DFT results

compound & space group & system & theory & remark & result & measured \\
\hline
tetragonal Ta$_8$Ag & I4/mmm & - & GGA-PBEsol & - & DOS within ~0.4 eV of E$_F$ 0.898 states/eV per atom & - \\
monoclinic Ca$_3$Mg$_2$Ga$_4$ & C2/m & (110) surface, 12.4 Å thick layer & LDA & - & electron work function 2.92 eV & - \\
trigonal In$_4$N$_2$PAs & P3m1 & germanium substitutional on phosphorus (GeP), 1 out of 4 & r²SCAN & - & unit-cell edge length a 3.866 Å; lattice constant c 12.92 Å; mean dopant-site bond length (CN = 4) 2.533 Å; change in cell volume per atom 0.315 % & - \\
tetragonal Zr$_4$CuP & P4/mcc & neutral zirconium antisite on the copper site (ZrCu), 24-atom supercell, elemental reference states & optB88-vdW & doubtful: it includes the strain energy of another functional's geometry & energy of formation 1.13 eV & - \\
monoclinic Na$_2$AgBi$_3$ZrS$_8$ & C2/m & - & r²SCAN+rVV10 & doubtful: it includes the strain energy of another functional's geometry & E$_{mix}$ (ref. Ag$_3$Bi$_3$ZrS$_8$ and Na$_3$Bi$_3$ZrS$_8$, both R$\bar{3}$m) 4.312 meV per atom & - \\
Rh2BiPS2 & P21 & - & GGA-PBEsol & doubtful: two programs disagree under PBEsol & m$_e$* 0.45 m_e & - \\
tetragonal CrPd$_4$ & I4/m & (110) surface, 12.9 Å thick layer & r²SCAN & not the ground state & magnetic moment per atom 0.68 μ_B/atom & - \\
monoclinic Nb$_2$WMo$_8$ & C2/m & - & GGA-PBEsol & - & calculated energy band gap 0.00 eV & - \\
TiCo & Cmcm & - & r²SCAN+rVV10 & - & calculated energy band gap 0.00 eV & TiCo (Pm-3m): band gap 0 eV (a metal, no gap) \\
monoclinic TaSn$_3$S$_6$Se$_2$ & Pm & - & r²SCAN+rVV10 & - & ⟨d$_{NN}$⟩ for S 2.508 Å & - \\
tetragonal BaAu$_2$InSn & P4/nmm & (110) surface, 4.9 Å thick layer & HSE06 & - & electron work function 3.33 eV & - \\
O1-nickel(IV) oxide & - & - & HSE06+D3(BJ) & - & calculated largest energy gap near the Fermi level 2.437 eV; calculated energy gap between occupied and unoccupied states 2.437 eV & - \\